With r2SCAN+D3(BJ)-ATM, we obtain for wurtzite GaP (space group P6_3mc) a static dielectric constant κ of 11.0. Experiment gives GaP (zincblende, F-43m) a static permittivity of 11.1 (298 K).